First-principles data

Q: What does r²SCAN+rVV10 give for amorphous Pb0.4Te0.6O1.6 (remark: a learned potential made the glass)?
A: The harmonic specific heat at 100 K is 0.165 J/(g K), the harmonic specific heat at 150 K is 0.212 J/(g K), the harmonic specific heat at 200 K is 0.245 J/(g K), the harmonic specific heat at 250 K is 0.269 J/(g K), the harmonic specific heat at room temperature is 0.287 J/(g K) and the harmonic specific heat at 400 K is 0.310 J/(g K).

Task: estimate the r²SCAN+rVV10 result for amorphous B68C32 at 1.972 g/cm³ (remark: a learned potential made the glass).
Answer: harmonic specific heat at 500 K 1.61 J/(g K) and harmonic specific heat at 600 K 1.76 J/(g K)

Task: estimate the r²SCAN+rVV10 result for amorphous hafnium strontium oxynitride (Hf0.58Sr0.42O0.874N0.471) (remark: a learned potential made the glass).
Answer: harmonic specific heat at 100 K 0.143 J/(g K), harmonic specific heat at 150 K 0.199 J/(g K), harmonic specific heat at 200 K 0.240 J/(g K), harmonic specific heat at 250 K 0.269 J/(g K), harmonic specific heat at room temperature 0.290 J/(g K) and harmonic specific heat at 400 K 0.317 J/(g K)

Task: estimate the r²SCAN+rVV10 result for amorphous In62Sn38 oxide (remark: a learned potential made the glass).
Answer: harmonic specific heat at 500 K 0.423 J/(g K) and harmonic specific heat at 600 K 0.436 J/(g K)

Task: estimate the r²SCAN+rVV10 result for amorphous In49Zn26Sn25 oxide (remark: a learned potential made the glass).
Answer: harmonic specific heat at 100 K 0.174 J/(g K), harmonic specific heat at 150 K 0.252 J/(g K), harmonic specific heat at 200 K 0.312 J/(g K), harmonic specific heat at 250 K 0.355 J/(g K), harmonic specific heat at room temperature 0.386 J/(g K) and harmonic specific heat at 400 K 0.424 J/(g K)

Q: What does DFT (r2SCAN) give for amorphous Ni0.76P0.24 (remark: a learned potential made the glass)?
A: The harmonic specific heat at 100 K is 0.241 J/(g K), the harmonic specific heat at 150 K is 0.331 J/(g K), the harmonic specific heat at 200 K is 0.382 J/(g K), the harmonic specific heat at 250 K is 0.412 J/(g K), the harmonic specific heat at room temperature is 0.430 J/(g K) and the harmonic specific heat at 400 K is 0.450 J/(g K).

Q: What does r²SCAN+rVV10 give for amorphous Al0.34Ge0.31Si0.3Sr0.05O1.78 (remark: a learned potential made the glass)?
A: The harmonic specific heat at 500 K is 0.784 J/(g K) and the harmonic specific heat at 600 K is 0.826 J/(g K).

Task: estimate the r²SCAN+rVV10 result for amorphous La0.38Nb0.34Hf0.28O1.98 (remark: a learned potential made the glass).
Answer: harmonic specific heat at 500 K 0.404 J/(g K) and harmonic specific heat at 600 K 0.416 J/(g K)

Q: What does DFT (r2SCAN) give for amorphous Fe0.79B0.08P0.07Co0.06 (remark: a learned potential made the glass)?
A: The harmonic specific heat at 100 K is 0.241 J/(g K), the harmonic specific heat at 150 K is 0.335 J/(g K), the harmonic specific heat at 200 K is 0.387 J/(g K), the harmonic specific heat at 250 K is 0.417 J/(g K), the harmonic specific heat at room temperature is 0.436 J/(g K) and the harmonic specific heat at 400 K is 0.458 J/(g K).

Q: What does r²SCAN+rVV10 give for amorphous Bi0.55Zr0.23Ta0.22O1.84 (remark: a learned potential made the glass)?
A: The harmonic specific heat at 100 K is 0.136 J/(g K), the harmonic specific heat at 150 K is 0.188 J/(g K), the harmonic specific heat at 200 K is 0.227 J/(g K), the harmonic specific heat at 250 K is 0.255 J/(g K), the harmonic specific heat at room temperature is 0.275 J/(g K) and the harmonic specific heat at 400 K is 0.301 J/(g K).

Q: What does r²SCAN+rVV10 give for amorphous Hf0.57Si0.24Mg0.19O1.81 (remark: a learned potential made the glass)?
A: The harmonic specific heat at 500 K is 0.426 J/(g K) and the harmonic specific heat at 600 K is 0.444 J/(g K).

Q: What does r²SCAN+rVV10 give for amorphous lanthanum aluminum barium oxynitride (La0.61Al0.29Ba0.1O0.866N0.389) (remark: a learned potential made the glass)?
A: The harmonic specific heat at 100 K is 0.178 J/(g K), the harmonic specific heat at 150 K is 0.248 J/(g K), the harmonic specific heat at 200 K is 0.298 J/(g K), the harmonic specific heat at 250 K is 0.334 J/(g K), the harmonic specific heat at room temperature is 0.359 J/(g K) and the harmonic specific heat at 400 K is 0.391 J/(g K).

Q: What does r²SCAN+rVV10 give for amorphous Se0.57S0.27Ge0.16 (remark: a learned potential made the glass)?
A: The harmonic specific heat at 500 K is 0.371 J/(g K) and the harmonic specific heat at 600 K is 0.374 J/(g K).

Q: What does r²SCAN+rVV10 give for amorphous In0.41Sn0.23Ga0.19W0.17O1.87 (remark: a learned potential made the glass)?
A: The harmonic specific heat at 100 K is 0.161 J/(g K), the harmonic specific heat at 150 K is 0.234 J/(g K), the harmonic specific heat at 200 K is 0.291 J/(g K), the harmonic specific heat at 250 K is 0.333 J/(g K), the harmonic specific heat at room temperature is 0.364 J/(g K) and the harmonic specific heat at 400 K is 0.405 J/(g K).

Task: estimate the r²SCAN+rVV10 result for amorphous Sb0.38Se0.38Ge0.24 (remark: a learned potential made the glass).
Answer: harmonic specific heat at 100 K 0.198 J/(g K), harmonic specific heat at 150 K 0.230 J/(g K), harmonic specific heat at 200 K 0.244 J/(g K), harmonic specific heat at 250 K 0.251 J/(g K), harmonic specific heat at room temperature 0.256 J/(g K) and harmonic specific heat at 400 K 0.260 J/(g K)

Q: What does DFT (r2SCAN) give for amorphous Fe65Nb20B15 (remark: a learned potential made the glass)?
A: The harmonic specific heat at 100 K is 0.217 J/(g K), the harmonic specific heat at 150 K is 0.300 J/(g K), the harmonic specific heat at 200 K is 0.346 J/(g K), the harmonic specific heat at 250 K is 0.374 J/(g K), the harmonic specific heat at room temperature is 0.392 J/(g K) and the harmonic specific heat at 400 K is 0.413 J/(g K).

Q: What does DFT (r2SCAN) give for amorphous Co-Nb (20 at.% Nb, balance Co) (remark: a learned potential made the glass)?
A: The harmonic specific heat at 100 K is 0.219 J/(g K), the harmonic specific heat at 150 K is 0.289 J/(g K), the harmonic specific heat at 200 K is 0.324 J/(g K), the harmonic specific heat at 250 K is 0.342 J/(g K), the harmonic specific heat at room temperature is 0.353 J/(g K) and the harmonic specific heat at 400 K is 0.364 J/(g K).

Q: What does r²SCAN+rVV10 give for amorphous carbon-hydrogen (56 at.% C and 44 at.% H, ρ = 2.476 g/cm³) (remark: a learned potential made the glass; the glass is under strong stress)?
A: The harmonic specific heat at 100 K is 0.0992 J/(g K), the harmonic specific heat at 150 K is 0.236 J/(g K), the harmonic specific heat at 200 K is 0.404 J/(g K), the harmonic specific heat at 250 K is 0.595 J/(g K), the harmonic specific heat at room temperature is 0.799 J/(g K) and the harmonic specific heat at 400 K is 1.21 J/(g K).

Q: What does r²SCAN+rVV10 give for amorphous Hf0.58La0.23Ta0.19O1.98 (remark: a learned potential made the glass)?
A: The harmonic specific heat at 100 K is 0.126 J/(g K), the harmonic specific heat at 150 K is 0.183 J/(g K), the harmonic specific heat at 200 K is 0.227 J/(g K), the harmonic specific heat at 250 K is 0.260 J/(g K), the harmonic specific heat at room temperature is 0.284 J/(g K) and the harmonic specific heat at 400 K is 0.314 J/(g K).

Q: What does r²SCAN+rVV10 give for amorphous Si-C (41 at.% C, balance Si, ρ = 2.474 g/cm³) (remark: a learned potential made the glass)?
A: The harmonic specific heat at 500 K is 0.972 J/(g K) and the harmonic specific heat at 600 K is 1.02 J/(g K).

Q: What does r²SCAN+rVV10 give for amorphous silicon calcium yttrium oxynitride (Si0.72Ca0.17Y0.11O0.562N0.809) (remark: a learned potential made the glass)?
A: The harmonic specific heat at 100 K is 0.215 J/(g K), the harmonic specific heat at 150 K is 0.350 J/(g K), the harmonic specific heat at 200 K is 0.465 J/(g K), the harmonic specific heat at 250 K is 0.562 J/(g K), the harmonic specific heat at room temperature is 0.641 J/(g K) and the harmonic specific heat at 400 K is 0.757 J/(g K).

Task: estimate the r²SCAN+rVV10 result for amorphous Ta0.5Ti0.35Pb0.15O2.1 (remark: a learned potential made the glass).
Answer: harmonic specific heat at 500 K 0.397 J/(g K) and harmonic specific heat at 600 K 0.411 J/(g K)

Q: What does r²SCAN+rVV10 give for amorphous Hf62La38 oxynitride with 47% N (remark: a learned potential made the glass)?
A: The harmonic specific heat at 500 K is 0.302 J/(g K) and the harmonic specific heat at 600 K is 0.310 J/(g K).

Task: estimate the DFT (r2SCAN) result for amorphous Fe69B26Ta5 (remark: a learned potential made the glass).
Answer: harmonic specific heat at 500 K 0.460 J/(g K) and harmonic specific heat at 600 K 0.469 J/(g K)